First-principles data

TiVInC (space group P6₃mc) by r²SCAN+rVV10 → average volume per atom 14.0 Å³/atom
Li₂PtBr₆ (space group Fm3̄m) by DD-RSH-CAM → computed smallest direct gap 2.828 eV
Ge2SiN4 (space group Fd-3m), -1.5% biaxial strain in the (001) plane by HSE06@PBE → computed Eg 2.84 eV
Hf₂NbVO₈F₂ (space group Cm) by r2SCAN (remark: doubtful) → direction-averaged hole mass mh (harmonic mean) 2.524 m0